Simulation summary

- HfO2 in the polar orthorhombic Pca2_1 structure with Y replacing 6.25% and Sc replacing 6.25% of the cations, charge-balanced by vacancies on 3.12% of the O sites, stress-free, one Hf28Y2Sc2O62 SQS, monodomain, 1 = long axis, 3 = polarization direction with fluorite as the nonpolar reference: r2SCAN (remark: not checked against measurements) piezoelectric constant e33 -0.95 C/m2, piezoelectric constant e31 -1.15 C/m2, piezoelectric constant e32 -1.21 C/m2, piezoelectric constant e15 -0.10 C/m2, piezoelectric constant e24 0.57 C/m2
- 180° domain boundary on (11-20) in wurtzite CuBr, inversion domain boundary running along the armchair direction: PBEsol (remark: not checked against measurements) domain-wall energy 9 mJ/m², domain-wall sideways-motion barrier per unit area (entire wall advancing one step) 56.4 mJ/m², ΔP between the adjacent domains 60.4 μC/cm2
- Co(tmeda)Cl2/SiHCl3/H2 thermal ALD process for CoSi on Co/Si-terminated CoSi(100), doses: 10 Pa for 2 s then 100 Pa for 10 s then 100 Pa for 10 s, with 5 s purges, tmeda: tetramethylethylenediamine: a mean-field microkinetic model on r2SCAN+rVV10//rev-vdW-DF2 (worse than guessing on published processes) (remark: this model missed its lab check; growth from the precursor alone may be false; the precursor already loosens a ligand as it lands; the model has no sink for the precursor's carbon, so any that stays limits growth; some by-products' volatility is assumed; the slab's lower magnetic state isn't used; no growth of CoSi; that may be false, as this functional puts deposition too far uphill) net Co GPC at 100 °C 0.00 atoms/nm², net Si GPC at 100 °C 0.00 atoms/nm²
- 3C-silicon carbide, Co interstitial: HSE06 (remark: a lower state may be missing; this method missed its lab check on levels) zero-phonon energy for hole capture at a centre of charge 0 1.52 eV, structural relaxation energy after a defect of charge 0 captures a hole 0.42 eV, average phonon energy ⟨ħω⟩ for hole trapping at a defect of charge 0 84 meV, lower-bound Huang-Rhys factor for capture of a hole by the defect with charge 0 5.0, classical barrier ΔEb for non-radiative hole capture in the 0 charge state 0.73 eV, peak emission energy Eem for hole capture at charge 0 (if radiative) 1.10 eV
- the Si vacancy on Si/Y-terminated CrB-type YSi(001), ideal cut: RPBE (remark: not checked against measurements; this ideal face wouldn't be stable in equilibrium) E_f,eff (300 °C, stoichiometric bulk reference) 0.93 eV
- coherent interface of Ir(111) with Ru(0001), 1:1 lattice match, 0° rotation, strains of 0.5% and 0.5% in Ru: RPBE (remark: not checked against measurements; an idealized interface) work of separation on the Ir side of the interface, with the Ir interfacial layer left behind 3.92 J/m^2
- (100) face of ZnCl2 in the δ phase, reaction Zn(NMe2)* + Cl* + HNMe2(g) → Zn(NMe2)2* + HCl(g) at a top Zn atom (originally bonded to 4 Cl), surface area of 1.82 nm² per cell: r2SCAN+rVV10 (remark: not checked against measurements) ΔE_rxn for the ligand-uptake step 0.83 eV
- ThSi2-type LaSi2(100) with a flat, clean surface, primitive surface cell: r2SCAN (remark: not checked against measurements; a lower electronic state was found but not used) interband share of electron reflection 0.34
- Sc3Cu4Ge4 (Immm), r2SCAN structure, axes a < b < c: r2SCAN + Boltzmann transport with a constant mean free path (remark: not checked against measurements) three-axis-averaged transverse orbital Δρ/ρ(0) at Bℓ = 100 T nm (ℓ the mean free path) 1.2 %, three-axis-averaged transverse orbital Δρ/ρ(0) at Bℓ = 1000 T nm (ℓ the mean free path) 33 %, longitudinal orbital MR (three-axis average, field × mean free path = 100 T nm) 0.46 %, longitudinal orbital MR (three-axis average, field × mean free path = 1000 T nm) 7.7 %
- gaseous bis(hexafluoroacetylacetonato)palladium (Pd(hfac)2), C atom (bonded to O and 2 C; one of 4 alike), isolated gas-phase molecule: r2SCAN+rVV10 C-O bond distance 1.26 Å, shortest C–C bond length 1.39 Å, C-C bond length (max) 1.54 Å
- one Sn atom on suspended single-layer 1H-MoS2 with two adjacent S2 double vacancies, each an empty column: HSE06+rVV10 on r2SCAN+rVV10 geometries (remark: the same calculation in r2SCAN+rVV10 missed its lab check) saddle-point energy for permeation relative to the free atom -2.15 eV, energy of the penetration transition state referenced to the adatom on the pristine sheet -0.99 eV
- c-C5(ads) → CCCCC(ads) on Mo(321), ring-C5: a ring of bare carbon atoms: optB88-vdW//rev-vdW-DF2 (remark: the same calculation in rev-vdW-DF2 missed its lab check) transition-state energy relative to the adsorbed reactant 0.36 eV
- the gas-phase dissociative electron attachment e⁻ + PtOBr2 → PtBr2 + O⁻: CCSD(T)//ωB97X-D3(BJ) (remark: not checked against measurements; a ground state's spin is unsure) thermochemical reaction threshold ΔE(0 K) 1.13 eV
- Si4O5N2 glass, reaction Si-N + H2O → Si-OH + H-N of one molecule with one Si-N bond, single representative site, d(Si–N) = 1.76 Å, attacked Si coordination: 3 O + 1 N, leaving N coordination: 3 Si, ∠Si–N–Si = 111° and 119° to the breaking bond: PBE0-D3(BJ) on r2SCAN+rVV10 geometries (remark: a learned potential made the glass; the highest of 2 saddles) calculated gamma-point energy gap of the simulation cell at the TS geometry 5.74 eV
- dissociative ionization of gaseous W(OH)4 by electron impact to give W(OH)3 + OH⁺ + 2 e⁻: r2SCAN-D4//ωB97X-D3(BJ) (remark: not checked against measurements; a ground state's spin is unsure) thermochemical reaction threshold ΔE(0 K) 17.43 eV
- amorphous indium zinc oxide with an atomic In:Zn ratio of 2:1, In atom (neighbours O at 2.07, 2.15, 2.20, 2.20, 2.24 and 2.29 Å; nearest metal In at 3.00 Å; 3.66 Å from the defect) at an O vacancy (charge +1; the missing O was bonded to 2 In and 2 Zn; nearest metals In at 1.8 Å, Zn at 2.3 Å, Zn at 2.6 Å, In at 2.6 Å and Zn at 3.3 Å): LAK on r2SCAN geometries (remark: not checked against measurements; a learned potential made the glass; it may ionize in a larger cell; the isotropic part lacks core polarization; this form is never the stable one in HSE06) Fermi contact term for ¹¹⁵In 93.0 MHz, weakest principal hyperfine coupling to the indium-115 nucleus 89.0 MHz, principal value of A(¹¹⁵In) with the second-largest magnitude 89.0 MHz, largest-magnitude principal value of the ¹¹⁵In hyperfine tensor 102 MHz
- InGaZnO4 (IGZO) (P2/m), missing Zn atom, Ga and Zn ordered in rows, charge -1, spin 1/2, about Cs symmetry, nucleus: O with 1 Zn at 2.02 Å and 3 In at 2.15 to 2.19 Å, 2.71 Å from the atom with the most spin: HSE06 (remark: this charge is never the stable one; the sign means little, as η is near 1) ¹⁷O nuclear quadrupole coupling e²Qq/h 1.08 MHz, EFG asymmetry parameter η 0.92
- surface reaction Ti(NH3)F3_ads → Ti(NH3)F2_ads + F_ads on TiN(100), N/Ti termination: harmonic transition-state theory on optB88-vdW//rev-vdW-DF2 (remark: the same calculation in rev-vdW-DF2 missed its lab check on barriers) log₁₀ of the forward rate constant kf (s⁻¹) at 200 °C 0.7, log₁₀ of the forward rate constant kf (s⁻¹) at 300 °C 2.7, log₁₀ of the forward rate constant kf (s⁻¹) at 400 °C 4.1, common logarithm of the rate constant of the back reaction in s⁻¹ per site, at 300 °C and unit coverages 8.1
- the gas-phase dissociative electron attachment e⁻ + Hf(NMe2)2(OiPr) → Hf(NMe2)(OiPr)⁻ + NMe2: r2SCAN-D4//ωB97X-D3(BJ) (remark: not checked against measurements) thermochemical reaction threshold ΔE(0 K) 3.59 eV
- supported cluster of 4 iridium atoms on bare β-Si3N4(0001), prior to any reaction with the substrate: PBEsol (remark: the same calculation in r2SCAN+rVV10 missed its lab check; its magnetic state differs between methods; the surface is metastable, as it has a lower form) energy of the heaped or upright form less the flat-lying form 0.03 eV
- the gas-phase reaction cyclo[C(CH2CH3)CH2CH2CH2CH2CH] → cyclo[C(CH2)CH2CH2CH2CH2CH] + CH3: a collision-limit estimate on r2SCAN-D4//PBE0-D3(BJ) with Lindemann falloff (remark: not checked against measurements) log10 of the upper limit to the rate constant in s⁻¹ at 300 °C in 100 Pa of N2 -6.0
- H-passivated Si0.5Ge0.5(001)-2×1, except at the reaction site, pseudomorphic to Si with −2.0% in-plane strain, reaction SiHCl3(g) → SiHCl2* + Cl* (dissociative adsorption) at the two atoms of one dimer (bare Ge and bare Ge), A = 2.36 nm² per surface cell: r2SCAN+rVV10 (remark: one random arrangement of the alloy) zero-point energy correction to the activation energy from the adsorbed state -0.01 eV, zero-point vibrational contribution to the energy of the activated complex, relative to the separated reactants 0.00 eV, zero-point correction to E_ads before reaction 0.01 eV, ΔZPE of reaction (separated reactants → product) 0.01 eV
- amorphous gallium zinc oxide with an atomic Ga:Zn ratio of 1:1, Ga atom (neighbours O at 1.82, 1.86 and 1.88 Å; H at 1.57 Å; nearest metal Zn at 3.04 Å; 1.57 Å from the defect) at interstitial H (charge -1; as H on metal; nearest metals Ga at 1.6 Å, Ga at 2.2 Å, Ga at 3.0 Å, Zn at 3.1 Å and Zn at 3.3 Å): HSE06 on r2SCAN geometries (remark: such values missed their lab check; a learned potential made the glass; usually not the lowest form at this charge) ⁷¹Ga C_Q 13.6 MHz, EFG asymmetry parameter η 0.43
- polar orthorhombic (Pca21) HfO2 with Gd on 6.25% of the cation sites and compensating vacancies on 1.56% of the O sites, (111) film at 0% biaxial strain, one quasi-random Hf30Gd2O63 cell: r2SCAN+rVV10 average Bader charge of Gd 2.20 e, average Bader charge of Hf 2.73 e, average Bader charge of O -1.37 e
- LuNiSi2 (Cmcm), structure optimized with r2SCAN, axes chosen so that b > c > a: r2SCAN with spin–orbit coupling + Boltzmann transport with a constant mean free path (remark: the same calculation in r2SCAN missed its lab check) effective carrier density derived from the magnitude of the averaged Hall coefficient at 295 K 3.50 ×10²² cm⁻³, Hall mobility per nm of mean free path at 295 K 1.25 cm²/Vs
- clean Ru(0001) surface, N atom (bonded to 2 H and C, and to Ru of the surface) of intact adsorbed tBuNH2, adsorbed at an areal density of 0.99/nm²: RPBE ΔSCF on r2SCAN+rVV10 geometries (remark: not checked against measurements) core-level N 1s binding-energy shift (relative to N bonded to 2 H and C in gaseous tBuNH2, after adding the adsorbate-free surface's work function) -0.08 eV
- thermal TiSi2 ALD on Si-terminated C49-TiSi2(021) (a < c < b) using TiI4/SiH2Cl2 cycles, doses: 10 Pa for 2 s then 100 Pa for 10 s, with 5 s purges: a mean-field microkinetic model on rev-vdW-DF2 (worse than guessing on published processes) (remark: this model missed its lab check; no growth of TiSi2; that may be false, as this functional puts deposition too far uphill) net Si GPC at 300 °C 0.0054 atoms/nm², net Ti GPC at 300 °C 0.00 atoms/nm², net Si GPC at 400 °C 0.10 atoms/nm², net Ti GPC at 400 °C 0.051 atoms/nm²
- reaction RhCl(PF3)2* + AlCl3* → Rh(PF3)2* + AlCl4* on the Al/Rh-terminated RhAl(110) surface: optB88-vdW//rev-vdW-DF2 (remark: the same calculation in rev-vdW-DF2 missed its lab check; only an estimate, as no saddle converged; further bonds break past the saddle) activation energy relative to the separately adsorbed reactants 0.78 eV
- rutile-type TiO2 with 2 substitutional Lu on the Ti sublattice and 1 vacancy on the O sublattice per 16-formula-unit cell, lowest-energy configuration in the search, zero-stress geometry, symmetry P1, a ≤ b along the parent rutile axes: LDA (remark: not checked against measurements; the rutile cell can't hold a distortion that may lower it; undoped rutile TiO2 comes out much too soft; includes local shifts around the defects) average polar displacement of Ti along a 0.039 Å, mean Ti polar displacement along the b axis 0.037 Å, mean Ti polar displacement ⟨uc⟩ 0.014 Å
- Cu2O(100) with bridging OH at an areal density of 5.6/nm², standing in for copper's native oxide, trimethylaluminium adsorbed, A = 1.43 nm² per cell: HSE06-D3(BJ)//r2SCAN+rVV10 (remark: not checked against measurements) molecular ΔE_ads (negative for binding) -1.50 eV
- CH3CHCH2(ads) → CH3CHCH(ads) + H(ads) on the Rh(211) surface: r2SCAN+rVV10//rev-vdW-DF2 (remark: the same calculation in rev-vdW-DF2 missed its lab check; the slab's lower magnetic state isn't used) transition-state energy relative to the adsorbed reactant 0.47 eV, ETS − E(gas-phase reactant) -1.49 eV
- chlorine–gallium neutral-atom pair in isolation, lowest state found, impact parameter b = 0, vs. Ecm: scalar-relativistic ωB97M-V (remark: not checked against measurements) r_min at 1000 eV 0.505 Å, r_min at 3000 eV 0.3345 Å